| Compound | Symmetry | System | Theory | Remark | Result |
|---|---|---|---|---|---|
| baddeleyite-type hafnium oxide | - | mercury dopant on a hafnium site (Hg_{Hf}), spin-polarized, total moment 1 μB at charge state -1 and 0 μB at charge state -2 | DD-r2SCAN | such values missed their lab check | vertical emission energy for radiative capture of an electron by the defect in charge state -1 3.78 eV; vertical photoionization energy for electron emission from charge state -2 5.61 eV |
| beta-silicon nitride | #176 | nitrogen antisite on the silicon site (N_{Si}), spin-polarized, total moment 1 μB at charge state -4 and 0 μB at charge state -5 | DD-r2SCAN | one charge is never the lowest (negative U); the same atoms are lower as another defect; an unsure charge correction; such values missed their lab check | vertical emission energy for radiative capture of an electron by the defect in charge state -4 0.19 eV; vertical photoionization energy for electron emission from charge state -5 3.19 eV; vertical emission energy for radiative capture of a hole by the defect in charge state -5 3.76 eV; Franck-Condon photoionization energy for hole release from charge -4 6.76 eV |
| β-Ga2O3 | C2/m | Te on O's site, on the O site with 3 Ga neighbours at a mean 1.91 Å, net spin 1 μB at charge +1 and 0 μB at charge 0 | HISS | one charge is never the lowest (negative U); such values missed their lab check | vertical emission energy for radiative capture of an electron by the defect in charge state +1 1.64 eV; vertical photoionization energy for electron emission from charge state 0 3.80 eV |
| IGZO | #10 | zinc monovacancy (V_{Zn}), ordered cation arrangement, net magnetization 1 μB (q = -1), 0 μB (q = -2) | r2SCAN | one charge is never the lowest (negative U); such energies were too low in their lab check | vertical emission energy for radiative capture of an electron by the defect in charge state -1 0.88 eV; Franck-Condon photoionization energy for hole release from charge -1 0.91 eV |
| alpha-alumina | #167 | sulfur dopant on an oxygen site (S_{O}), net magnetization 1 μB (q = +3), 0 μB (q = +2), metastable geometry for q = +2 | DD-r2SCAN | it has rearranged away from the named sites; one charge is never the lowest (negative U); such values missed their lab check | vertical emission energy for radiative capture of an electron by the defect in charge state +3 4.40 eV; vertical photoionization energy for electron emission from charge state +2 9.34 eV; vertical emission energy for radiative capture of a hole by the defect in charge state +2 0.81 eV; Franck-Condon photoionization energy for hole release from charge +3 5.75 eV |
| 4H-silicon carbide | #186 | phosphorus dopant on a silicon site adjacent to a hydrogen interstitial (P_{Si}–H_{i}), at the h site of Si, total magnetic moment 1 μ_B for q = +1 and 0 μ_B for q = 0, metastable configuration for q = 0 | HSE06 | one charge is never the lowest (negative U); such energies were too low in their lab check | vertical emission energy for radiative capture of an electron by the defect in charge state +1 1.22 eV; vertical photoionization energy for electron emission from charge state 0 2.29 eV; vertical emission energy for radiative capture of a hole by the defect in charge state 0 0.85 eV; Franck-Condon photoionization energy for hole release from charge +1 1.92 eV |
| diamond-cubic Ge | Fd-3m | Ni on Ge's site, net spin 1 μB at charge -1 and 2 μB at charge -2 | HSE06 | the spin is unsure; such energies were too low in their lab check | vertical emission energy for radiative capture of an electron by the defect in charge state -1 0.35 eV; vertical photoionization energy for electron emission from charge state -2 0.49 eV; vertical emission energy for radiative capture of a hole by the defect in charge state -2 0.31 eV; Franck-Condon photoionization energy for hole release from charge -1 0.44 eV |
| wurtzite gallium nitride | - | ruthenium dopant on a gallium site (Ru_{Ga}), net magnetization 3 μB (q = 0), 4 μB (q = -1), metastable geometry for q = 0 | DD-r2SCAN | a lower electronic state was found; the spin is unsure; such values missed their lab check | vertical emission energy for radiative capture of an electron by the defect in charge state 0 0.29 eV; vertical photoionization energy for electron emission from charge state -1 1.84 eV; vertical emission energy for radiative capture of a hole by the defect in charge state -1 1.85 eV; Franck-Condon photoionization energy for hole release from charge 0 3.40 eV |